Calculated properties

We ran MACE-MPA-0 (machine-learned potential) on beta-cristobalite silicon(IV) oxide [I-42d, No. 122] and found that its energy relative to the rutile structure is -207.7 meV/atom.